rev-vdW-DF2//r²SCAN+rVV10 predicts that the etch step *TiCl2 + *O + HF(g) + HF(g) → *TiCl2-F + *O-H + HF(g) (HF splitting its H-F bond over TiCl2 and O, with a second HF as the proton's relay) on surface-chlorinated rutile-type TiO2(110) with Cl areal densities of 2.6 nm⁻² (terminal) and 2.6 nm⁻² (bridging) (initial bonds (Å) of one Ti at the site: O 1.83, O 1.84, O 1.96, O 2.01, Cl 2.47, Cl 2.50, cell area (nm²): 1.15) (remark: not checked against measurements; a barrierless path may exist; a higher saddle may lie on the way; includes the strain of a crowded layer; sensitive to the slab's thickness; the barrier may be largely the molecule's release from another site; the saddle covers only a later part of the step) has an activation energy Ea, referenced to the adsorbed state of 1.48 eV and an apparent activation barrier relative to the separated reactants of -0.11 eV.